Simulation summary

At the r2SCAN+rVV10 level, tricarbonyl(trimethylenemethane)ruthenium adsorbed on a full inhibitor layer of pyridine (bound by pyridine → pyridine*; 2.5 per nm²) on bare Ru(0001) (1.57 nm² cell) shows a d(H_mol···N_inh), shortest of 2.50 Å, a vertical distance of the precursor's Ru above the undisturbed layer's highest heavy atom of 3.5 Å and a Bader net charge of the adsorbate of -0.01 e.